Calculated properties

formula  symmetry  system  functional  remark  density-of-states mass of the electrons in HSE06 [mₑ]
rhombohedral perovskite BiAlO<sub>3</sub>  -  -  HSE06 with spin-orbit coupling where it matters, at 300 K  -  1.02
PrAsO4  I41/a  -  HSE06 with spin-orbit coupling where it matters, at 300 K  without spin-orbit coupling  0.79
cubic double perovskite Ba<sub>2</sub>MgWO<sub>6</sub>  -  -  HSE06 with spin-orbit coupling where it matters, at 300 K  -  3.01
La<sub>4</sub>AgO<sub>7</sub>  P-1, triclinic  carriers: electrons  HSE06 with spin-orbit coupling where it matters, at 300 K  without spin-orbit coupling  6.93
CdZn<sub>2</sub>O<sub>3</sub>  Cc, monoclinic  -  HSE06 with spin-orbit coupling where it matters, at 300 K  -  0.21
Ba<sub>3</sub>Y<sub>2</sub>O<sub>6</sub>  I4/mmm, tetragonal  carriers: electrons  HSE06 with spin-orbit coupling where it matters, at 300 K  -  2.26
Ba<sub>2</sub>YNbO<sub>6</sub>  Fm-3m, cubic  -  HSE06 with spin-orbit coupling where it matters, at 300 K  -  2.67
InTa<sub>7</sub>O<sub>19</sub>  P-6c2, hexagonal  -  HSE06 with spin-orbit coupling where it matters, at 300 K  -  2.34
Al<sub>4</sub>SiC<sub>4</sub>  Pnma, orthorhombic  -  HSE06 with spin-orbit coupling where it matters, at 300 K  -  0.64
ordered PbZr<sub>0.5</sub>Ti<sub>0.5</sub>O<sub>3</sub>  I4mm, tetragonal  -  HSE06 with spin-orbit coupling where it matters, at 300 K  -  0.38
TaSb<sub>3</sub>O<sub>7</sub>  P2<sub>1</sub>, monoclinic  -  HSE06 with spin-orbit coupling where it matters, at 300 K  -  0.79
ZrSn<sub>2</sub>O<sub>6</sub>  P-31m, trigonal  -  HSE06 with spin-orbit coupling where it matters, at 300 K  -  0.39
GaGeO<sub>3</sub>  P-31m, trigonal  -  HSE06 with spin-orbit coupling where it matters, at 300 K  -  0.30
PbGaO(BO3)  Pnma  -  HSE06 with spin-orbit coupling where it matters, at 300 K  -  3.00
YGaN2  Pna21  -  HSE06 with spin-orbit coupling where it matters, at 300 K  -  0.35
La<sub>4</sub>Ga<sub>2</sub>O<sub>9</sub>  P2<sub>1</sub>/c, monoclinic  -  HSE06 with spin-orbit coupling where it matters, at 300 K  -  0.52
In2Se2S  I41md  carriers: electrons  HSE06 with spin-orbit coupling where it matters, at 300 K  -  0.25
Pb2MgTeO6  Fm-3m  -  HSE06 with spin-orbit coupling where it matters, at 300 K  -  0.78
CaIn<sub>2</sub>O<sub>4</sub>  Fd-3m, cubic  -  HSE06 with spin-orbit coupling where it matters, at 300 K  -  0.32
Sr2MgUO6  P21/c  -  HSE06 with spin-orbit coupling where it matters, at 300 K  -  40.14
Ruddlesden-Popper SrLa<sub>2</sub>Al<sub>2</sub>O<sub>7</sub>  -  -  HSE06 with spin-orbit coupling where it matters, at 300 K  -  0.76
MgGa2SiN4  I-42m  -  HSE06 with spin-orbit coupling where it matters, at 300 K  -  0.30
La<sub>2</sub>ZnPdO<sub>6</sub>  R-3, rhombohedral  -  HSE06 with spin-orbit coupling where it matters, at 300 K  -  2.27
IrP<sub>3</sub>O<sub>9</sub>  P-1, triclinic  -  HSE06 with spin-orbit coupling where it matters, at 300 K  -  2.78